- Br6MgSn2 (#162): GGA-PBEsol ΘD (elastic) 166.7 K
- CHfN3Zr3 (#160), neutral C_i defect, 32-atom host supercell: r²SCAN density of states N(E) averaged over approximately EF ± 0.4 eV 0.275 states/eV per atom
- matlockite ClFPb, In_Pb defect, 25% In doping, -1.5% biaxial strain in the (001) plane: GGA-PBE (remark: doubtful) M_tot per cell 0.361 μ_B, maximum atom-resolved spin moment 0.087 μ_B
- RuNiAl2 (Fm-3m), neutral Ru vacancy, 32-atom cell: LDA (VWN) density of states N(E) averaged over approximately EF ± 0.4 eV 0.339 states/eV per atom
- GaN3Sc2(10-10) surface (#164), thickness t = 10.8 Å: PET-MAD-S 1.6 (machine-learned potential) surface formation energy 3.08 J/m²
- HfO8SiSn2 (#47): GGA-PBE calculated band gap 1.66 eV
- C5Hf4Ti4 (#12): GGA-PBEsol density of states N(E) averaged over approximately EF ± 0.4 eV 0.466 states/eV per atom, ΔH_mix relative to Hf8C5 (R-3m) and Ti8C5 (R-3m) 34.44 meV per atom
- SSeSi (#156), 2D slab, thickness of 2 layers: PBE+D3(BJ) calculated direct gap Eg,dir 1.203 eV